Simulation summary

1. InGaZnO4 (amorphous), O atom (bonded to 1 In, 2 Ga and 1 Zn; to 1 In and 2 Ga without the defect; 3.48 Å from the defect) at an O vacancy holding two H (charge +2; as one H on metal and a hydroxyl; the missing O was bonded to 1 In and 2 Ga; nearest metals Ga at 1.9 Å, Ga at 2.1 Å, In at 2.3 Å, Zn at 2.9 Å and Zn at 3.1 Å): LAK on r²SCAN geometries (remark: such values missed their lab check; a learned potential made the glass; includes a lasting rearrangement of the glass) quadrupole coupling C_Q of ¹⁷O 4.05 MHz